ZrMgBaSe4 in #125, under biaxial strain of +2.4% in the (001) plane by PET-OMat-S (machine-learned potential) (remark: without LO-TO splitting) -> ω_max(Γ) 323 cm^-1
Ag2CdSiSe3Te in Cm, -1.5% biaxial strain in the (100) plane by HSE06 -> largest Ag–ligand distance in the first coordination shell 2.786 Å, ε⊥ (normal to the (100) plane) 1.372 %
Ir2YGeP in #107 by PET-OMat-S (machine-learned potential) -> minimum optical phonon frequency ω_min at the Γ point (imaginary modes negative) 71.84 cm^-1
Ga3PSb2 in I-4m2 by r2SCAN -> calculated density 5.195 g/cm³, mean nearest-neighbour distance 2.532 Å, average bond length from P to its 4 closest atoms 2.449 Å